Calculated properties

crystal; space group; method; result; observed
LaCuF5; C2/c; r2SCAN+U; volume 16.2 Å³/atom; -
Na6ICl5; C2/m; r2SCAN+rVV10; calculated least direct gap with spin-orbit coupling 4.83 eV; -
VAs; Cmcm; r2SCAN; bulk modulus 108 GPa; -
ordered Hf0.25Zr0.75Zn2; P3m1; r2SCAN; "elastic constant (C11) 214 GPa; elastic constant (C12) 66.7 GPa; elastic constant (C13) 69.1 GPa; elastic constant (C33) 203 GPa; elastic constant (C44) 72.1 GPa; elastic constant (C14) 0.5 GPa"; -
Sc4CoPt3; Pmmm; r2SCAN; largest spin moment within a sphere 1.63 μB; -
PdZn2; Cmcm; r2SCAN; "absorption of a small sphere in water (400 to 700 nm) 26 μm²/μm³; absorption of a small sphere in water (700 to 1350 nm) 3.1 μm²/μm³"; -
NbCr2Pt8; Immm; r2SCAN; "mean Bader basin volume (Nb) 11.2 Å³; mean Bader basin volume (Cr) 10.2 Å³; mean Bader basin volume (Pt) 17.8 Å³"; -
C18H17N3O; P21; r2SCAN+rVV10; "electrons per atom (filled shells, N 2p) 3.5; band centre from the valence band top (filled shells, N 2p) -5.18 eV"; -
Mg3Rh2ZnIn3; P-62m; r2SCAN; "interband ε2 (3 eV) 17; interband ε2 (5 eV) 5.9"; -
Mg2CrF6; P42/mnm; r2SCAN+U; density 3.47 g/cm³; -
GdRuSi; P4/nmm; r2SCAN; "electrons per atom (filled shells, Si 3p) 2.8; band centre from the Fermi level (filled shells, Si 3p) -3.28 eV"; -
Ni3Si; Pmmn; r2SCAN; "shear modulus 44.0 GPa; Young's modulus 125 GPa; Poisson ratio 0.41; density 8.13 g/cm³; hydrostatic bulk modulus 240 GPa; universal anisotropy index 22"; "Ni3Si (Pm-3m): Young's modulus = 139.3 GPa; Ni3Si (cubic, Pm-3m): density = 7.87 g/cm³ (calculated from X-ray lattice constants)"
Hf2Zn3Ga3; Pmmm; r2SCAN; formation energy -0.42 eV/atom; -
SrRh2; P63/mmc; HSE06; calculated band gap 0.00 eV; SrRh2 (C15, Fd-3m): band gap = 0 eV (a metal, no gap)
K3Tl3NiBr8; R-3m; r2SCAN+U+rVV10; sizes of spin moments (with spin-orbit coupling, Ni) 1.68 μB; -
Ba5SiO4Cl6; C2/c; r2SCAN; "mean Bader charge (Ba) 1.62 e; mean Bader charge (Si) 3.28 e; mean Bader charge (O) -1.61 e; mean Bader charge (Cl) -0.82 e"; -
Ta3Br7; Cmce; r2SCAN+SOC; "valence spin splitting 0.00 meV; valence spin splitting coefficient α 0.00 eV Å; conduction spin splitting 0.00 meV; conduction spin splitting coefficient α 0.00 eV Å"; -
Ba4N12Te; R-3; r2SCAN; "reflectance (450 nm) 13 %; reflectance (550 nm) 23 %; reflectance (633 nm) 29 %; reflectance (650 nm) 29 %"; -
DyTlPo2; R-3m; r2SCAN+rVV10; formation energy -0.98 eV/atom; -
CaIrTeO6; P-31c; r2SCAN; "electrons per atom (filled shells, O 2p) 5.0; band centre from the valence band top (filled shells, O 2p) -4.16 eV"; -
AgSe2; Pa-3; r2SCAN; "states at the Fermi level per eV per atom of its element (Ag 4d) 0.26; states at the Fermi level per eV per atom of its element (Se 4p) 0.58"; -
TlSrF5; C2/c; r2SCAN; calculated band gap 3.90 eV; -
Rb2HAsO4·2H2O; P21/c; r2SCAN; "electron density of states mass 0.51 m_e; effective density of conduction states at 300 K 9.2e+18 per cm³; distance to the next conduction band 0.63 eV; hole mass 37 m_e; hole density of states mass 19 m_e; effective density of valence states at 300 K 2.1e+21 per cm³"; -
Sc2CoIn; P4/mmm; r2SCAN; "interband ε2 (3 eV) 19; interband ε2 (5 eV) 8.8"; -